First-principles data

Q: What does r²SCAN+U+rVV10 give for orthorhombic Zn₂MnO₄ (Imma, #74)?
A: The net moment is 0.00 μB per atom.

Task: estimate the r2SCAN result for Pt3AlO2 (P-3m1).
Answer: net moment 0.00 μB per atom

Task: estimate the r2SCAN result for monoclinic SrMn₂PtTe₆ (C2/m, #12) (remark: the magnetic order is undecided).
Answer: net moment 0.00 μB per atom

Q: What does r2SCAN give for monoclinic TaMoO (C2, #5)?
A: The net moment is 0.00 μB per atom.

Task: estimate the r²SCAN+U+rVV10 result for triclinic Fe₇Si₃O₁₀(OH)₈ (P1, #1) (remark: the magnetic order is undecided).
Answer: net moment 0.56 μB per atom

Task: estimate the r2SCAN result for rhombohedral Sr₂Sn₂Te (R3̄m, #166).
Answer: net moment 0.00 μB per atom

Q: What does r2SCAN give for trigonal LiHoCdP₂ (P3̄m1, #164) (remark: 4f moments left out)?
A: The net moment is 0.00 μB per atom.

Q: What does r²SCAN+rVV10 give for CuHgPCl (P-1)?
A: The net moment is 0.00 μB per atom.

Q: What does PBEsol give for Co4Pd6Pt4Be (I4/mmm) (remark: the magnetic order is undecided)?
A: The net moment is 0.59 μB per atom.

Q: What does r²SCAN+rVV10 give for tetragonal Co₂FeRuS₅ (I4̄, #82) (remark: the magnetic order is undecided)?
A: The net moment is 0.07 μB per atom.

Q: What does r2SCAN give for SrGePN3 (Cmc21)?
A: The net moment is 0.00 μB per atom.

Q: What does r2SCAN give for YAl(BO3)2 (R-3)?
A: The net moment is 0.00 μB per atom.

Q: What does r2SCAN give for tetragonal BaYCuFeO₅ (P4mm, #99)?
A: The net moment is 0.00 μB per atom.

Task: estimate the r2SCAN result for tetragonal Co₂Pd₁₁In₃S₂ (I4/mmm, #139) (remark: the magnetic order is undecided).
Answer: net moment 0.00 μB per atom

Q: What does r2SCAN give for monoclinic LaCuZrN₂ (P2₁/m, #11)?
A: The net moment is 0.00 μB per atom.

Q: What does r2SCAN give for orthorhombic TaGaC (Cmce, #64)?
A: The net moment is 0.00 μB per atom.